TM predicts that SnGeSe$_{2}$ (C2/m, no. 12) (uniaxially strained by -2% along [0001]) has an energy relative to the unstrained cell of 1.649 meV/atom and a uniaxial stress, positive in tension of -1.162 GPa.
PBEsol predicts that LiAuH$_{2}$S$_{2}$ (Pm, no. 6) (under an applied pressure of 3 GPa) has a hole mass (harmonic mean over directions) of 0.287 m_e.